Calculated properties

crystal & symmetry & case & method & remark & result \\
\hline
a-ZrO$_{2}$ on a-Al$_{2}$O$_{3}$ & - & Zr atom (bonded to 6 O at 2.02 to 2.24 Å; 2.1 Å from the defect's centre; 0.8 Å into the amorphous ZrO2 from the interface) at an O vacancy (charge +2; 1.9 Å into the amorphous ZrO2 from the interface) in a stack & HSE06 ΔSCF & atoms' shifts narrowly missed their lab check; one small model of the interface; includes a wider rearrangement of the stack; atoms move off their sites; the defect has rebonded away from its first site & Zr 3d core-level shift with respect to the mean binding energy in the interior of a-ZrO$_{2}$ without the defect 0.70 eV \\
amorphous SiO$_{2}$ with an orthorhombic Hf$_{0.5}$Zr$_{0.5}$O$_{2}$(100) overlayer & - & Zr atom (bonded to 6 O at 2.07 to 2.28 Å; 2.2 Å from the defect's centre; 4.0 Å into the orthorhombic Hf0.5Zr0.5O2 from the interface) at an O vacancy (charge +1; spin moment 1 μB; 4.5 Å into the orthorhombic Hf0.5Zr0.5O2 from the interface) in a stack & HSE06 ΔSCF & atoms' shifts narrowly missed their lab check; one small model of the interface; the alloy is an ordered stand-in; the mean of any spin-split line; includes a move of the unpaired electrons, which photoemission may not show & Zr 3d CLS referenced to the mean line inside the orthorhombic Hf$_{0.5}$Zr$_{0.5}$O$_{2}$ without the defect -0.71 eV \\
cubic scandium oxide & Ia$\bar{3}$ & Zr replacing Sc complexed with F replacing O, charge 0, on the Sc site with 6 O at 2.08 to 2.16 Å, atom: Zr with 5 O at 2.05 to 2.24 Å and 1 F at 2.64 Å, part of the defect & PBEsol ΔSCF on r2SCAN geometries & such values missed their lab check, which had only other elements & ΔE$_{B}$(Zr 3d) relative to Zr_Sc (q = +1) -1.55 eV \\
bixbyite In2O3 & Ia-3 & Zr on In's site next to interstitial O, charge -1, on the In site with 6 O at 2.13 to 2.23 Å, atom: Zr with 7 O at 2.02 to 2.37 Å, part of the defect & HSE06 ΔSCF on r2SCAN geometries & such values missed their lab check, which had only other elements & ΔE$_{B}$(Zr 3d) relative to Zr_In (q = +1) -1.14 eV \\
monoclinic zirconia & - & Si replacing Zr complexed with F replacing O, charge -1, on the O site with 4 Zr at 2.15 to 2.27 Å, atom: Zr with 6 O at 2.01 to 2.22 Å and 1 F at 2.21 Å, 2.2 Å from the defect & PBEsol ΔSCF on r2SCAN geometries & such values missed their lab check, which had only other elements; less sure, as charge may have moved towards the hole & Zr 3d core-level binding energy shift from the defect-free crystal -0.45 eV \\
a-ZrO$_{2}$ on a-SiO$_{2}$ & - & Zr atom (bonded to 6 O at 1.95 to 2.46 Å and 1 H at 1.98 Å; bonded to the added H; 1.4 Å into the amorphous ZrO2 from the interface) at interstitial H (charge -1; 3.1 Å into the amorphous ZrO2 from the interface) in a stack & r2SCAN ΔSCF on HSE06 geometries & atoms' shifts narrowly missed their lab check; one small model of the interface & Zr 3d core-level shift with respect to the mean binding energy in the interior of a-ZrO$_{2}$ without the defect -0.29 eV \\
C-type yttrium oxide & - & Zr replacing Y complexed with Al replacing Y, charge +1, on the Y site with 6 O at 2.28 Å and the Y site with 6 O at 2.25 to 2.33 Å, atom: Zr with 6 O at 2.02 to 2.21 Å, part of the defect & HSE06 ΔSCF on r2SCAN geometries & such values missed their lab check, which had only other elements & ΔE$_{B}$(Zr 3d) relative to Zr_Y (q = +1) -0.45 eV \\
HZO (HfZrO$_{4}$) & Pc & vacant O site complexed with Sr replacing Hf, polar orthorhombic phase, Hf and Zr in alternate (001) planes, charge 0, on the O site with 2 Hf at 2.04 to 2.13 Å and 1 Zr at 2.17 Å, atom: Zr with 6 O at 2.01 to 2.18 Å, 2.4 Å from the defect & PBEsol ΔSCF on r2SCAN geometries & such values missed their lab check, which had only other elements & Zr 3d core-level binding energy shift from the defect-free crystal 0.02 eV \\
ZrO2/SiO2 on Si(001) & - & Zr atom (bonded to 1 H at 1.83 Å and 4 O at 1.97 to 2.18 Å; bonded to the added H; 1.1 Å into the amorphous SiO2 from the SiO2/ZrO2 interface nearest the channel's upper face) at interstitial H (charge -1; 2.7 Å into the amorphous SiO2 from the SiO2/ZrO2 interface nearest the channel's upper face) in a stack & r2SCAN ΔSCF on HSE06 geometries & atoms' shifts narrowly missed their lab check; one small model of the interface; a final state kept from drawing electrons into an empty level; includes this model's interface dipole & Zr 3d core-level shift with respect to the mean binding energy in the interior of a-ZrO$_{2}$ without the defect -0.23 eV \\
alpha-alumina & R$\bar{3}$c & Zr replacing Al complexed with Zn replacing Al, charge 0, atom: Zr with 6 O at 2.03 to 2.07 Å, part of the defect & r2SCAN ΔSCF & such values missed their lab check, which had only other elements & ΔE$_{B}$(Zr 3d) relative to Zr_Al (q = +1) -0.74 eV; initial-state contribution to the Zr 3d core-level shift relative to substitutional Zr on the Al site in charge state +1 -0.76 eV; final-state component of the Zr 3d CLS (vs. Zr_Al with q = +1) 0.02 eV \\
amorphous ZrO2 between TiN(001) electrodes with 5.2 more O per nm² & - & Zr atom (bonded to 5 O at 2.06 to 2.33 Å and 2 N at 2.09 to 2.73 Å; bonded to the added N; 2.7 Å into the amorphous ZrO2 from the electrode's outer plane) at N on O's site (2.0 Å into the amorphous ZrO2 from the electrode's outer plane) in a stack & LAK ΔSCF on r2SCAN geometries & atoms' shifts narrowly missed their lab check; one small model of the interface; the shift's zero is unsure by a few tenths of an eV & E$_{B}$(Zr 3d) − ⟨E$_{B}$⟩(Zr 3d in defect-free amorphous ZrO$_{2}$, 3–5.5 Å from the metal) -0.26 eV \\
monoclinic hafnium oxide & P2$_{1}$/c & Li interstitial complexed with Zr replacing Hf, charge +1, atom: Zr with 7 O at 2.06 to 2.25 Å, part of the defect & HSE06 ΔSCF on r2SCAN geometries & such values missed their lab check, which had only other elements & ΔE$_{B}$(Zr 3d) relative to Zr_Hf (q = 0) 0.27 eV \\